DFT results

HSE06 on r2SCAN geometries predicts that a Zn atom (bonded to 4 O; 3.81 Å from the defect) at an O vacancy (charge +2; the missing O was bonded to 2 Ga and 1 Zn; nearest metals Zn at 2.6 Å, Ga at 3.0 Å, Zn at 3.1 Å, Ga at 3.1 Å and In at 3.1 Å) in amorphous In-Ga-Zn oxide (In:Ga:Zn = 1:1:4) (remark: such values missed their lab check; a learned potential made the glass; includes a lasting rearrangement of the glass) has a quadrupole coupling C_Q of ⁶⁷Zn of 18.8 MHz. transition-state theory on optB88-vdW//r2SCAN+rVV10 gives (cyclopentadienyl)tris(dimethylamido)hafnium adsorbed on a full inhibitor layer of isopropanol (bound by iPrOH → C3H7O* + ½ H2; 3.8 per nm²) on bare Ru(0001) (1.57 nm² cell) (remark: not checked against measurements; with estimated vibrations) a log10 of the rate constant of molecular desorption in s⁻¹ (150 °C) of 10.6 and a log10 of the rate constant of molecular desorption in s⁻¹ (250 °C) of 12.3. rev-vdW-DF2 predicts that surface-bound CO on the Si-terminated (112) plane of tetragonal-phase MoSi$_2$ (slab area 1.24 × 10⁻¹⁴ cm² per cell) has a work function (0.8 per nm²) of 4.77 eV and a mean Bader charge per adsorbate (0.8 per nm²) of -0.42 e. HSE06 on r2SCAN geometries predicts that an O atom (bonded to 2 In, 1 Ga and 1 Zn; 3.76 Å from the defect) at interstitial H (charge +1; as a hydroxyl; nearest metals Zn at 2.3 Å, In at 2.3 Å, Zn at 2.4 Å, Ga at 2.7 Å and Zn at 3.0 Å) in a-In–Ga–Zn–O with cation ratio In:Ga:Zn = 2:1:3 (remark: such values missed their lab check; a learned potential made the glass) has a quadrupole coupling C_Q of ¹⁷O of 3.17 MHz. r2SCAN predicts that a Ga atom (bonded to 4 O and 1 H; to 5 O without the defect; 1.64 Å from the defect) at an O vacancy holding one H (charge -1; as H on metal; the missing O was bonded to 3 Ga; nearest metals Ga at 1.6 Å, Ga at 1.9 Å, Ga at 2.4 Å, Ga at 3.2 Å and Ga at 3.5 Å) in Ga$_2$O$_3$ in the amorphous phase (remark: such values missed their lab check; a learned potential made the glass; metals trap two of the electrons, and in HSE06 such forms are almost never as stable as charge +1) has a quadrupole coupling C_Q of ⁷¹Ga of 16.2 MHz and a field-gradient asymmetry η of 0.35. r2SCAN+rVV10 on rescaled PBEsol geometries predicts that the [011] step on the (100) surface of Cu in Fm-3m, cubic (non-reconstructed, one atomic layer in height) (remark: not checked against measurements; fitted to a few narrow terraces) has a step-step repulsion coefficient A (in an energy per length of A/w² for terraces of width w) of 148 meV Å. r2SCAN predicts that the recoil ejection of SiF3 from the surface of (111) face of silicon with every top atom singly terminated by hydrogen and a subsequent HF loading of 5.2 nm⁻² (whole SiF$_3$ group kicked along the outward surface normal, 1 Si–Si bond to the surface, group's Si atom 1.13 Å below the topmost atom, 1.15 nm² cell, 0 K) (remark: on a coarse k-mesh that may miss the band edges) has a theoretical band gap of the slab (before the kick) of 1.61 eV. B2GP-PLYP-D3(BJ)//ωB97X-D3(BJ) gives the gas-phase dissociation CoCp(C2H4)2 → CoCp(C2H4) + C2H4 (remark: not checked against measurements; the double hybrid and the other functionals disagree; spin-contaminated) a bond dissociation energy at 0 K of 2.11 eV. HSE06 on r2SCAN+rVV10 geometries gives polar orthorhombic (Pca21) Hf0.5Zr0.5O2 with Ca on 3.12% of the cation sites, compensating vacancies on 1.56% of the O sites and uncompensated vacancies on 1.56% of the O sites (stress-free, one quasi-random Zr16Hf15CaO62 cell, lowest unconstrained path found for polarization reversal in 32 formula units) (remark: the saddle is unconfirmed) a theoretical band gap (at the transition state) of 2.3 eV. r2SCAN gives an O atom (neighbours In at 2.11 Å (which has 5 O), In at 2.14 Å (6 O), In at 2.18 Å (6 O), In at 2.31 Å (4 O); 2.59 Å from the defect) at an O vacancy (charge 0; the missing O was bonded to 4 In; nearest metals In at 1.9 Å, In at 2.0 Å, In at 2.6 Å, In at 2.6 Å and In at 3.6 Å) in amorphous In-Ga-Zn oxide (In:Ga:Zn = 3:1:1) (remark: such values missed their lab check; a learned potential made the glass) a quadrupole coupling C_Q of ¹⁷O of -2.11 MHz and a field-gradient asymmetry η of 0.71. r2SCAN+rVV10 gives the reaction P=O + HF → P(F)-OH of one molecule with one P=O bond in borophosphosilicate glass with a 3:2:14 molar ratio of boron to phosphorus to silicon (model composition Si$_{28}$B$_6$P$_4$O$_{75}$) (at one 1.45 Å bond picked as typical, with the attacked P bonded to O at 1.45, O at 1.54, O at 1.57 and O at 1.60 Å, and the double bond's O to 1 P, with the molecule beside it, before it reacts) (remark: the glass is a bond-switching model) a Bader charge of the attacked P of 3.77 e, a Bader charge of the double bond's O of -1.46 e, a Bader charge of the molecule's F of -0.79 e and a Bader charge of the transferred H of 0.74 e. HSE06 ΔSCF on r2SCAN geometries gives an O atom (neighbours In at 2.09 Å (which has 5 O), In at 2.11 Å (5 O), In at 2.15 Å (5 O); 1.93 Å from the defect) at an O vacancy (charge +2; the missing O was bonded to 4 In; nearest metals In at 2.1 Å, In at 2.4 Å, In at 2.5 Å, In at 2.6 Å and Zn at 3.7 Å) in a-In–Ga–Zn–O with cation ratio In:Ga:Zn = 5:1:3 (remark: not checked against measurements; a learned potential made the glass; without the cell's charged background, about 0.2 eV higher per unit of positive charge) a core-level O 1s binding-energy shift (relative to its element's mean in the defect-free film) of 0.14 eV. r2SCAN predicts that an O atom (bonded to 2 In and 2 Zn; to 3 In and 2 Zn without the defect; 2.88 Å from the defect) at an O vacancy (charge 0; the missing O was bonded to 1 In and 3 Zn; nearest metals Zn at 1.7 Å, Zn at 1.9 Å, In at 2.2 Å, Zn at 2.4 Å and Zn at 3.1 Å) in amorphous oxide of In and Zn in the atomic ratio 1:3 (remark: such values missed their lab check; a learned potential made the glass; it may ionize in a larger cell) has a quadrupole coupling C_Q of ¹⁷O of 1.30 MHz and a field-gradient asymmetry η of 0.26. HSE06 predicts that near-interface C_O plus F in an a-Al$_2$O$_3$/a-InGaZnO$_4$ stack (6.3 Å from interface 2 on the amorphous InGaZnO$_4$ side) (remark: one site in one model; includes a wider rearrangement of the stack; an unsure charge correction; not checked against measurements) has a binding energy (positive if bound) relative to a free F atom (charge +4 before and after) of 5.26 eV, a binding energy (positive if bound) relative to a free F atom (Fermi level at the VBM of amorphous InGaZnO4) of 5.26 eV, a binding energy (positive if bound) relative to a free F atom (Fermi level at mid-gap of amorphous InGaZnO4) of 5.26 eV and a binding energy (positive if bound) relative to a free F atom (Fermi level at the CBM of amorphous InGaZnO4) of 6.44 eV. r2SCAN gives 3C-SiC:As (F-43m, 0.926% of C sites, [As] = 4.5×10²⁰ cm⁻³) (periodic charge-neutral doping, pristine r2SCAN lattice constants) (remark: the same calculation in HSE06 missed its lab check) a change from spin-orbit coupling in the optical effective mass (undoped host with as many electrons in rigid bands) of 0.0 %. LAK on r2SCAN geometries predicts that an O atom (bonded to 1 In, 1 Ga and 1 Zn; 3.32 Å from the defect) at an O vacancy holding one H (charge +1; as H on metal; the missing O was bonded to 2 In, 1 Ga and 1 Zn; nearest metals Ga at 1.8 Å, Zn at 2.2 Å, In at 2.6 Å, In at 2.8 Å and Ga at 3.3 Å) in a-InGaZnO$_4$ (cooling rate 270 K/ps) (remark: such values missed their lab check; a learned potential made the glass) has a quadrupole coupling C_Q of ¹⁷O of 4.15 MHz.